H at the Σ9 (221)[1-10] symmetric tilt grain boundary in bcc Mo, most stable interstitial site, one solute atom per 0.89 nm² / DFT (r2SCAN) (remark: this method missed its lab check) / segregation energy with respect to the interstitial solute in bulk Mo (negative if bound) -0.89 eV